Simulation summary

When FeAuSb4 [P21/c] is calculated with GGA-PBEsol, the density of electronic states g(E) within roughly 0.4 eV on either side of the Fermi level is 0.610 states/eV per atom, the shear modulus (VRH average) is 36.70 GPa, the Young's modulus E in the Hill approximation is 97.39 GPa, the Poisson's ratio (Voigt–Reuss–Hill average) is 0.327, the longitudinal wave speed c_L in a polycrystal is 3.913 km s⁻¹ and the polycrystalline shear wave velocity is 1.984 km s⁻¹.
When a sheet of ZrTeSe4 [C2/m] (1 layer) is calculated with HSE06+D3, the computed electronic band gap is 1.4 eV.
When the AgAu5Sc6 (010) surface [Cmmm, orthorhombic] (7.2 Å film) is calculated with r2SCAN+SOC, the density of electronic states g(E) within roughly 0.2 eV on either side of the Fermi level is 0.935 states/eV per atom.
When a neutral Rb vacancy (site 1 of 2) in RbSbS2 [P-1] (32-atom cell, from the pure elements) is calculated with SOGGA (remark: doubtful: it includes the strain energy of another functional's geometry), the energy of formation is 3.3 eV.
When gallium-site zinc in a sheet of ordered In0.75Ga0.25Se0.75S0.25 (1 in 4) is calculated with GGA-PBEsol, the total spin moment m_s of the cell is 1 Bohr magnetons and the maximum atom-resolved spin moment is 0.118 Bohr magnetons.
We ran HSE on a neutral missing sulfur atom in BaSO4 [Pnma, orthorhombic] (48-atom cell) and found that its computed energy gap between occupied and unoccupied states is 3.257 eV, its total spin moment m_s of the cell is 6 Bohr magnetons and its maximum atom-resolved spin moment is 1.560 Bohr magnetons.
When the PtRu4Sc5 (101) surface [P4/mmm, tetragonal] (12.5 Å film) is calculated with LDA, the computed electronic band gap is 0.0 eV.
When Al substituting for Mn in MnGa2Se4 [I-4] (1 in 5) is calculated with PBEsol+DMFT, the highest long-lived on-site d-electron moment in the paramagnetic (PM) phase is 4.780 Bohr magnetons and the largest instantaneous d-shell magnetic moment is 4.804 Bohr magnetons.
We ran HSE on a (10-11) thin film of Al7Ta6 (about 13 Å thick, with Ga for the outermost Al) and found that its computed electronic band gap is 0.0 eV.
We ran BEEF-vdW on InZn4Ag3La2 [P-4m2, tetragonal] and found that its density of electronic states g(E) within roughly 0.4 eV on either side of the Fermi level is 0.719 states/eV per atom.
When ordered Rb0.25K0.75Na0.5Li0.5Te [Fmm2, orthorhombic] is calculated with WC (remark: doubtful: it includes the strain energy of another functional's geometry), the mixing energy relative to K2NaLiTe2 and Rb2NaLiTe2 in the P-4m2 structure is 1.801 meV per atom.
We ran r²SCAN on the Rh3Mn2Mg (110) surface [P4/mmm, tetragonal] (8.5 Å film) and found that its total magnetic moment per atom is 1.5 μ_B/atom.
When a neutral missing zirconium atom in ordered ZrBr1.5Cl1.5 [P-62m, hexagonal] (24-atom cell, from the pure elements) is calculated with r2SCAN+D3(BJ)+SOC, the energy of formation is 1.7 eV.
We ran r²SCAN on a neutral missing scandium atom in Co2Sc2Si [C2/m, monoclinic] (35-atom cell) and found that its average displacement of first-nearest-neighbor atoms away from the defect site is -0.017 Å and its maximum displacement of a host atom from its unrelaxed position is 0.184 Å.
We ran r²SCAN on the D022-Ni3Ti (100) surface (7.1 Å film) and found that its surface energy σ is 2.7 J m-2.
We ran r²SCAN on Te substituting for Se (next to 1 Nb and 2 Zr) in a sheet of Zr2NbSe6 (1 in 18) and found that its WF is 5.1 eV.
When GaMn3Hf2 [P63/mmc, hexagonal] is calculated with HSEsol, the density of electronic states g(E) within roughly 0.4 eV on either side of the Fermi level is 0.515 states/eV per atom.
When the AuSrP (001) surface [P213, cubic] (9.8 Å film) is calculated with GGA-PBEsol, the E_vac − E_VBM is 3.8 eV.
We ran GGA-PBEsol on the (11-20) surface of ScAgGe [P-6m2] (8.6 Å film) and found that its surface energy σ is 1.4 J m-2.
We ran rVV10 on a neutral lithium interstitial in ordered TiW0.5Mo0.5Te4 [Pmm2, orthorhombic] (24-atom cell, from the pure elements) and found that its energy of formation is -1.1 eV.
When the ordered In0.4Ga0.6P0.8As0.2 (100) surface [Imm2, orthorhombic] (8.0 Å film) is calculated with MS0 (remark: doubtful: it includes the strain energy of another functional's geometry), the surface energy σ is 0.7 J m-2.
When a neutral missing tin atom in SnCs2Sb2 [C2/c, monoclinic] (30-atom cell, from the pure elements) is calculated with GGA-PBEsol, the energy of formation is 1.9 eV.
We ran r²SCAN on sulfur-site selenium (next to 1 Sb) in a sheet of SbS2 (1 in 20) and found that its computed widest DOS gap near the Fermi level E_F is 1.672 eV and its computed energy gap between occupied and unoccupied states is 1.672 eV.
We ran rev-vdW-DF2 on the Ru2Cr (100) surface [Pnma, orthorhombic] (5.1 Å film) and found that its WF is 4.9 eV.
We ran r²SCAN on Hf substituting for Zr in MgZrPd [P31m] (1 in 9) and found that its density of electronic states g(E) within roughly 0.4 eV on either side of the Fermi level is 0.789 states/eV per atom.
When the RhLaMgSi2 (100) surface [I-4m2, tetragonal] (10.3 Å film) is calculated with vdW-DF-cx, the density of electronic states g(E) within roughly 0.2 eV on either side of the Fermi level is 0.598 states/eV per atom.
We ran PET-MAD-S 1.6 (machine-learned potential) on the (010) surface of Ti6O [Cmmm] (8.1 Å film) and found that its surface energy σ is 2.8 J m-2.
We ran vdW-DF3-opt1 on MgC2 [P42/mnm] and found that its computed electronic band gap is 2.6 eV.
We ran HSE on the NbZrHf2N4 (11-20) surface [R-3m, rhombohedral] (6.3 Å film) and found that its computed electronic band gap is 0.0 eV.
When copper-site iron in CuRh5Sc2B2 [P4/mbm, tetragonal] (1 in 4) is calculated with r2SCAN+rVV10, the energy of substitution is -0.3 eV.
We ran WC on a neutral hydrogen interstitial in RuAgKF6 [P312, trigonal] (27-atom cell) and found that its total spin moment m_s of the cell is 5 Bohr magnetons and its maximum atom-resolved spin moment is 1.385 Bohr magnetons.
When germanium-site silicon (site 1 of 2) in YGe2NbO8 [I-4m2, tetragonal] (1 in 8) is calculated with r²SCAN, the cell length a is 6.768 Å, the lattice parameter c is 6.196 Å, the ⟨d_NN⟩ (dopant site, 4-fold coordination) is 1.647 Å and the relative change in volume per atom is -0.875 %.